First-principles data

## HfLi2O3 (space group C2/m), +3% biaxial strain in the (001) plane
LDA results
longest O bond length in the first coordination shell: 2.165 Å
relative change in the (001) interplanar spacing: -0.971 %

## Hf3SiO8 (space group C2/m), +1% biaxial strain in the (010) plane
PBE results
longest O bond length in the first coordination shell: 2.108 Å
relative change in the (010) interplanar spacing: -0.569 %

## GeO2 (space group C2/c), -0.5% biaxial strain in the (001) plane
PBEsol results
longest O bond length in the first coordination shell: 1.758 Å
relative change in the (001) interplanar spacing: -0.010 %

## HfKLaO6Ti (space group Pmm2), -1.2% biaxial strain in the (100) plane
PBEsol results
longest O bond length in the first coordination shell: 2.095 Å
relative change in the (100) interplanar spacing: 0.694 %